Formula, System, Functional, Remark, Result
amorphous In-Ga-Zn-O (In:Ga:Zn = 4:2:3), "O atom (bonded to 2 In and 2 Zn; 3.20 Å from the defect) at an O vacancy (charge +2; the missing O was bonded to 2 In and 2 Zn; nearest metals In at 2.2 Å, Zn at 2.3 Å, Zn at 2.4 Å, In at 2.5 Å and In at 3.4 Å)", LAK on r²SCAN geometries, such values missed their lab check; a learned potential made the glass, oxygen-17 quadrupolar coupling C_Q 2.67 MHz
amorphous In-Ga-Zn-O (In:Ga:Zn = 1:1:2), "O atom (bonded to 3 In and 1 Ga at 1.91 to 2.41 Å), undefected host, quenched structure no. 5", r²SCAN with semicore states, such values missed their lab check; a learned potential made the glass, oxygen-17 quadrupolar coupling C_Q 1.69 MHz
amorphous InGaZnO4 generated with a cooling rate of 270 K/ps, "O atom (bonded to 2 Ga and 1 Zn; to 1 In, 2 Ga and 1 Zn without the defect; 2.64 Å from the defect) at interstitial H (charge -1; as a hydroxyl; nearest metals Ga at 2.5 Å, Ga at 2.6 Å, Zn at 2.6 Å, In at 2.7 Å and Ga at 2.8 Å)", HSE06 on r²SCAN geometries, "such values missed their lab check; a learned potential made the glass; it may ionize in a larger cell; metals trap two of the electrons, and in HSE06 such forms are almost never as stable as charge +1; includes a lasting rearrangement of the glass", oxygen-17 quadrupolar coupling C_Q 3.39 MHz
amorphous In-Ga-Zn oxide (In:Ga:Zn = 2:1:2), "O atom (bonded to 1 Ga and 3 Zn; 2.70 Å from the defect) at an O vacancy (charge 0; the missing O was bonded to 1 In and 2 Ga; nearest metals Ga at 1.6 Å, Ga at 1.6 Å, In at 2.7 Å, Ga at 3.2 Å and Zn at 3.3 Å)", LAK on r²SCAN geometries, "such values missed their lab check; a learned potential made the glass; the sign means little, as η is near 1", oxygen-17 quadrupolar coupling C_Q -1.66 MHz
amorphous In-Ga oxide (In:Ga = 1:5), "O atom (bonded to 2 In and 2 Ga; 2.55 Å from the defect) at an O vacancy holding one H (charge +1; as H on metal; the missing O was bonded to 1 In and 3 Ga; nearest metals Ga at 2.0 Å, In at 2.3 Å, Ga at 2.4 Å, Ga at 2.9 Å and In at 3.6 Å)", LAK on r²SCAN geometries, such values missed their lab check; a learned potential made the glass, oxygen-17 quadrupolar coupling C_Q -3.28 MHz
amorphous In-Ga-Zn-O (In:Ga:Zn = 3:1:2), "O atom (bonded to 1 In, 1 Ga and 2 Zn at 1.85 to 2.11 Å), undefected host, quenched structure no. 4", HSE06 on r²SCAN geometries, such values missed their lab check; a learned potential made the glass, oxygen-17 quadrupolar coupling C_Q 2.79 MHz
amorphous In-Ga-Zn-O (In:Ga:Zn = 1:3:2), "O atom (bonded to 1 In, 1 Ga and 2 Zn at 1.86 to 2.25 Å), undefected host, quenched structure no. 1", LAK on r²SCAN geometries, such values missed their lab check; a learned potential made the glass, oxygen-17 quadrupolar coupling C_Q 2.58 MHz
amorphous In-Ga-Zn oxide (In:Ga:Zn = 4:1:1), "O atom (bonded to 3 In and 1 Zn; 3.91 Å from the defect) at an O vacancy holding one H (charge -1; as H on metal; the missing O was bonded to 2 In and 1 Ga; nearest metals In at 1.7 Å, In at 1.8 Å, In at 2.1 Å, In at 3.0 Å and In at 3.6 Å)", LAK on r²SCAN geometries, "such values missed their lab check; a learned potential made the glass; it may ionize in a larger cell; metals trap two of the electrons, and in HSE06 such forms are almost never as stable as charge +1", oxygen-17 quadrupolar coupling C_Q 2.19 MHz
amorphous Ga2O3 (a-Ga2O3), "O atom (bonded to 3 Ga; 2.69 Å from the defect) at interstitial H (charge -1; as a hydroxyl; nearest metals Ga at 2.4 Å, Ga at 2.7 Å, Ga at 2.8 Å, Ga at 2.9 Å and Ga at 3.1 Å)", LAK on r²SCAN geometries, "such values missed their lab check; a learned potential made the glass; metals trap two of the electrons, and in HSE06 such forms are almost never as stable as charge +1", oxygen-17 quadrupolar coupling C_Q 4.79 MHz
amorphous In-Zn oxide (In:Zn = 1:3), "O atom (bonded to 1 In and 3 Zn; 3.90 Å from the defect) at interstitial H (charge +1; as a hydroxyl; nearest metals Zn at 2.4 Å, Zn at 2.5 Å, Zn at 2.6 Å, In at 2.7 Å and Zn at 2.8 Å)", LAK on r²SCAN geometries, such values missed their lab check; a learned potential made the glass; includes a lasting rearrangement of the glass, oxygen-17 quadrupolar coupling C_Q 1.85 MHz
"gallium zinc oxide (amorphous, 5 Ga per 1 Zn)", "O atom (bonded to 2 Ga and 1 Zn at 1.83 to 1.99 Å) (the higher in coupling of 2 such), undefected host, quenched structure no. 2", HSE06 on r²SCAN geometries, such values missed their lab check; a learned potential made the glass, oxygen-17 quadrupolar coupling C_Q 5.57 MHz
amorphous In-Ga-Zn-O (In:Ga:Zn = 1:2:1), "O atom (bonded to 2 Ga and 1 Zn; to 1 In, 2 Ga and 1 Zn without the defect; 3.90 Å from the defect) at interstitial H (charge -1; as a hydroxyl; nearest metals Ga at 2.3 Å, In at 2.5 Å, Ga at 2.6 Å, In at 2.8 Å and Ga at 2.9 Å)", HSE06 on r²SCAN geometries, "such values missed their lab check; a learned potential made the glass; it may ionize in a larger cell; metals trap two of the electrons, and in HSE06 such forms are almost never as stable as charge +1; includes a lasting rearrangement of the glass", oxygen-17 quadrupolar coupling C_Q -3.76 MHz
"gallium zinc oxide (amorphous, 1 Ga per 2 Zn)", "O atom (bonded to 2 Ga and 2 Zn; 3.03 Å from the defect) at an O vacancy holding one H (charge -1; as H on metal; the missing O was bonded to 2 Ga and 1 Zn; nearest metals Ga at 1.6 Å, Ga at 1.7 Å, Zn at 2.1 Å, Zn at 2.6 Å and Zn at 3.5 Å)", HSE06 on r²SCAN geometries, "such values missed their lab check; a learned potential made the glass; metals trap two of the electrons, and in HSE06 such forms are almost never as stable as charge +1; the sign means little, as η is near 1", oxygen-17 quadrupolar coupling C_Q 1.50 MHz
amorphous In-Ga-Zn oxide (In:Ga:Zn = 3:1:1), "O atom (bonded to 3 In and 1 Ga; 2.90 Å from the defect) at interstitial H (charge -1; as a hydroxyl; nearest metals Ga at 2.3 Å, In at 2.5 Å, In at 2.5 Å, In at 2.8 Å and Ga at 2.9 Å)", r2SCAN meta-GGA, "such values missed their lab check; a learned potential made the glass; it may ionize in a larger cell; metals trap two of the electrons, and in HSE06 such forms are almost never as stable as charge +1; includes a lasting rearrangement of the glass; the sign means little, as η is near 1", oxygen-17 quadrupolar coupling C_Q -1.34 MHz; quadrupolar asymmetry parameter ηQ 0.97
amorphous In-Ga-Zn-O (In:Ga:Zn = 2:1:1), "O atom (bonded to 2 In and 1 Ga; 2.65 Å from the defect) at interstitial H (charge -1; as a hydroxyl; nearest metals Ga at 2.4 Å, In at 2.7 Å, In at 2.7 Å, In at 2.8 Å and In at 2.8 Å)", LAK on r²SCAN geometries, "such values missed their lab check; a learned potential made the glass; metals trap two of the electrons, and in HSE06 such forms are almost never as stable as charge +1", oxygen-17 quadrupolar coupling C_Q 4.74 MHz